Computed values

L10 PtZn by DFT (r2SCAN) → electric field gradient (EFG) V$_{zz}$ at platinum nuclei -9.74 ×10²¹ V/m², electric field gradient asymmetry η at the platinum nucleus 0.00
RuIrF$_6$ (ruthenium iridium fluoride) (R-3) by DFT (r2SCAN) → electric field gradient (EFG) V$_{zz}$ at iridium nuclei -1.60 ×10²¹ V/m², electric field gradient asymmetry η at the iridium nucleus 0.00
Hf-Cr-Pt compound Hf$_2$CrPt$_9$ (P4/mmm) by DFT (r2SCAN) → electric field gradient (EFG) V$_{zz}$ at hafnium nuclei -1.36 ×10²¹ V/m², absolute value of the nuclear quadrupole coupling constant of hafnium 111 MHz, maximum hafnium nuclear quadrupole resonance (NQR) frequency 23.8 MHz
KAgHg$_2$Cl$_8$ (potassium silver mercury chloride) (P-1) by r2SCAN+rVV10 → electric field gradient (EFG) V$_{zz}$ at silver nuclei -11.9 ×10²¹ V/m², electric field gradient asymmetry η at the silver nucleus 0.11
Co-Ir compound CoIr (P4/mmm) by DFT (r2SCAN) → electric field gradient (EFG) V$_{zz}$ at cobalt nuclei 2.43 ×10²¹ V/m², absolute value of the nuclear quadrupole coupling constant of cobalt 24.7 MHz, maximum cobalt nuclear quadrupole resonance (NQR) frequency 5.28 MHz, electric field gradient (EFG) V$_{zz}$ at iridium nuclei 11.6 ×10²¹ V/m², electric field gradient asymmetry η at the iridium nucleus 0.00
Pb$_4$HgBr$_8$ (lead mercury bromide) (C2/m) by r2SCAN+rVV10 → electric field gradient (EFG) V$_{zz}$ at mercury nuclei -2.55 ×10²¹ V/m², electric field gradient asymmetry η at the mercury nucleus 0.58, absolute value of the nuclear quadrupole coupling constant of mercury 23.9 MHz, maximum mercury nuclear quadrupole resonance (NQR) frequency 12.6 MHz
Ni-Ru-Ir-Al compound NiRu$_2$IrAl$_4$ (R-3m) by DFT (r2SCAN) → electric field gradient (EFG) V$_{zz}$ at iridium nuclei -0.63 ×10²¹ V/m², electric field gradient asymmetry η at the iridium nucleus 0.00, absolute value of the nuclear quadrupole coupling constant of iridium 12.3 MHz, maximum iridium nuclear quadrupole resonance (NQR) frequency 6.17 MHz
Ir$_2$ZnSi (iridium zinc silicide) (P4/mmm) by DFT (r2SCAN) → electric field gradient (EFG) V$_{zz}$ at silicon nuclei -1.34 ×10²¹ V/m²
Ca-Ir-Pd-Sn compound CaIrPdSn$_2$ (P4/nmm) by DFT (r2SCAN) → electric field gradient (EFG) V$_{zz}$ at iridium nuclei -1.89 ×10²¹ V/m², electric field gradient asymmetry η at the iridium nucleus 0.00
La-Ir-Ag compound La$_6$IrAg$_2$ (P2$_1$/c) by DFT (r2SCAN) → electric field gradient (EFG) V$_{zz}$ at iridium nuclei -9.65 ×10²¹ V/m², electric field gradient asymmetry η at the iridium nucleus 0.76, absolute value of the nuclear quadrupole coupling constant of iridium 190 MHz, maximum iridium nuclear quadrupole resonance (NQR) frequency 104 MHz
HfCoIr (Imma) by DFT (r2SCAN) → electric field gradient (EFG) V$_{zz}$ at iridium nuclei -22.7 ×10²¹ V/m², electric field gradient asymmetry η at the iridium nucleus 0.11, absolute value of the nuclear quadrupole coupling constant of iridium 448 MHz, maximum iridium nuclear quadrupole resonance (NQR) frequency 225 MHz
Ti3IrN (Imma) by DFT (r2SCAN) → electric field gradient (EFG) V$_{zz}$ at iridium nuclei -8.30 ×10²¹ V/m², electric field gradient asymmetry η at the iridium nucleus 0.01, absolute value of the nuclear quadrupole coupling constant of iridium 164 MHz, maximum iridium nuclear quadrupole resonance (NQR) frequency 81.9 MHz